First-principles data

A substitutional lithium impurity at the aluminum site in wurtzite AlN (charge +1, spin 3/2, about C3v symmetry, nucleus: N with 3 Al at 1.89 to 1.92 Å and 1 Li at 2.09 Å, with the most spin, mean of 3 alike) was studied in r²SCAN on HSE06 geometries (remark: in a test radical the isotropic part was over 25% off the all-electron value), where its ¹⁴N Fermi contact hyperfine constant equals 12.7 MHz and its nitrogen-14 anisotropic hyperfine parameter (A∥ − a)/2 equals 10.5 MHz. A substitutional sulfur impurity at the nitrogen site next to a substitutional lithium impurity at the gallium site in α-GaN (charge +1, spin 1, about Cs symmetry, nucleus: N with 4 Ga at 1.94 to 1.96 Å, 3.0 Å from the atom with the most spin, mean of 2 alike) was studied in PBEsol on HSE06 geometries, where its ¹⁴N Fermi contact hyperfine constant equals 0.98 MHz, its nitrogen-14 anisotropic hyperfine parameter (A∥ − a)/2 equals 1.32 MHz, its ¹⁴N quadrupole coupling constant e²qQ/h equals 0.22 MHz and its Voronoi atomic spin population ρ equals 0.052 electrons. Hydrogen in an interstitial position next to a substitutional carbon impurity at the boron site in cubic BN (charge -1, spin 1/2, about Cs symmetry, nucleus: N with 1 C at 1.44 Å and 3 B at 1.53 to 1.61 Å, 1.44 Å from the atom with the most spin, mean of 2 alike) was studied in DD-PBE0 on HSE06 geometries (remark: this charge is never the stable one), where its ¹⁴N Fermi contact hyperfine constant equals 9.07 MHz, its nitrogen-14 anisotropic hyperfine parameter (A∥ − a)/2 equals 1.77 MHz, its ¹⁴N quadrupole coupling constant e²qQ/h equals 1.84 MHz and its Voronoi atomic spin population ρ equals 0.029 electrons. Within DD-PBE0 on HSE06 geometries, Al on Si's site next to Al on Si's site in Si2N2O in Cmc21 (charge 0, spin 1, about C1 symmetry, nucleus: N with 1 Si at 1.73 Å and 2 Al at 1.86 to 1.87 Å, with the most spin) is found to have a ¹⁴N Fermi contact hyperfine constant of 12.5 MHz, a nitrogen-14 anisotropic hyperfine parameter (A∥ − a)/2 of 19.4 MHz, a ¹⁴N quadrupole coupling constant e²qQ/h of 5.63 MHz and a Voronoi atomic spin population ρ of 0.860 electrons. Within r²SCAN on HSE06 geometries, a substitutional silver impurity at the silicon site in beta-Si3N4 (charge -1, spin 1, about Cs symmetry, nucleus: N with 2 Si at 1.67 to 1.68 Å and 1 Ag at 2.08 Å, 2.08 Å from the atom with the most spin) (remark: in a test radical the isotropic part was over 25% off the all-electron value) is found to have a ¹⁴N Fermi contact hyperfine constant of 24.8 MHz and a nitrogen-14 anisotropic hyperfine parameter (A∥ − a)/2 of 9.53 MHz.